DFT results

rutile-phase TiO2 doped substitutionally with 2 Al in place of Ti and interstitially with 2 Li per 8 formula units, lowest arrangement found, stress-free, space group C2, the ideal rutile cell's axes a ≤ b by r2SCAN+rVV10 (remark: not checked against measurements) → unit-cell edge length a 4.601 Å, b-axis lattice constant 4.728 Å, lattice parameter c 2.889 Å, volume per formula unit 31.42 Å^3, maximum absolute deviation of the lattice angles α, β, γ from 90° 0.7 degrees
rutile TiO2 with 1 Al for Ti and 1 interstitial H in 8 formula units, lowest arrangement found, (001) film at 0% biaxial strain, space group P1, the ideal rutile cell's axes a ≤ b by DFT (LDA) (remark: not checked against measurements) → unit-cell edge length a 4.464 Å, b-axis lattice constant 4.615 Å, lattice parameter c 2.913 Å, volume per formula unit 30.01 Å^3, maximum absolute deviation of the lattice angles α, β, γ from 90° 0.7 degrees
calcium- and germanium-codoped wurtzite GaN, with 25% and 25% of cation sites occupied, respectively, stress-free, one quasi-random Ga24Ca12Ge12N48 cell by hybrid DFT (HSE06) (remark: not checked against measurements) → unit-cell edge length a 3.329 Å, lattice constant c 5.285 Å
sphalerite-structure ZnO:Ca (4.17 at.% of cations), stress-free, one quasi-random Zn46Ca2O48 cell by DFT (LDA) (remark: not checked against measurements) → unit-cell edge length a 4.513 Å
h-BN-like Al0.67Sc0.33N with 4.17% La substitution on the cation sublattice, layers constrained to be planar, stress-free, one quasi-random Al30Sc16La2N48 cell by r2SCAN+rVV10 (remark: not checked against measurements) → unit-cell edge length a 3.465 Å, lattice constant c 4.376 Å
sphalerite-structure GaN:Er (25 at.% of cations), stress-free, one quasi-random Ga36Er12N48 cell by DFT (PBEsol) (remark: not checked against measurements) → unit-cell edge length a 4.666 Å
w-ZnO with 4.17% Hf and 4.17% compensating vacancies on the cation sublattice, stress-free, one quasi-random Zn44Hf2O48 cell by r2SCAN+rVV10 (remark: not checked against measurements) → unit-cell edge length a 3.247 Å, lattice constant c 5.131 Å
Y-doped wurtzite GaN with Y on 33.3% of cation sites, (0001) film at -3% biaxial strain, one quasi-random Ga32Y16N48 cell by DFT (PBEsol) (remark: not checked against measurements) → unit-cell edge length a 3.295 Å, lattice constant c 5.467 Å
La-doped wurtzite AlN with La on 16.7% of cation sites, (0001) film at +2% biaxial strain, one quasi-random Al40La8N48 cell by DFT (LDA) (remark: not checked against measurements) → unit-cell edge length a 3.289 Å, lattice constant c 5.070 Å
rock salt-type AlN:Sc (16.7% of cations), stress-free, one quasi-random Al40Sc8N48 cell by DFT (PBEsol) → unit-cell edge length a 4.131 Å
rutile TiO2 with 2 Al for Ti and 1 O vacancy in 8 formula units, lowest arrangement found, (101) film at +1% biaxial strain, space group P1, the ideal rutile cell's axes by DFT (LDA) (remark: not checked against measurements) → unit-cell edge length a 4.528 Å, b-axis lattice constant 4.549 Å, lattice parameter c 2.920 Å, volume per formula unit 30.07 Å^3, maximum absolute deviation of the lattice angles α, β, γ from 90° 1.7 degrees
anatase TiO2 with 1 Sc for Ti and 1 Ta for Ti in 16 formula units, lowest arrangement found, stress-free, space group Pmm2, the ideal anatase cell's axes a ≤ b by DFT (LDA) (remark: not checked against measurements) → unit-cell edge length a 3.759 Å, b-axis lattice constant 3.764 Å, lattice parameter c 9.551 Å, volume per formula unit 33.78 Å^3
calcium and hafnium co-doped Al0.75Sc0.25N, hexagonal BN-like polymorph with planarity enforced, 2.08% and 2.08% of cation sites respectively, stress-free, one quasi-random Al34Sc12HfCaN48 cell by DFT (r2SCAN) (remark: not checked against measurements) → unit-cell edge length a 3.421 Å, lattice constant c 4.290 Å
SrTiO3 perovskite, (001) film clamped to the lattice of SrIrO3, space group Ima2, pseudocubic axes a ≤ b by DFT (PBEsol) (remark: not checked against measurements) → unit-cell edge length a 3.927 Å, b-axis lattice constant 3.927 Å, lattice parameter c 3.860 Å, volume per formula unit 59.53 Å^3, average bond angle at the anions bridging octahedra 169.6 degrees
BaPtAs (P213) by DFT (r2SCAN) (remark: without dispersion, so weakly bound layers or chains may lie too far apart) → lattice parameter along the a axis 6.763 Å [experimental value: a = 6.716 Å (SrSi2-type derivative)]
zinc blende AlN with Mg on 16.7% of the cation sites and V on 8.33% of the cation sites, stress-free, one quasi-random Al36Mg8V4N48 cell by r2SCAN+rVV10 (remark: not checked against measurements) → unit-cell edge length a 4.427 Å